First-principles data

| crystal | symmetry | theory | remark | energy of mixing from CoNiP and CoCuP in the P4/nmm structure [meV/atom] |
|---|---|---|---|---|
| NiCu3Co4P4 | I-42m | vdW-DF2 | doubtful: it includes the strain energy of another functional's geometry | 6.121 |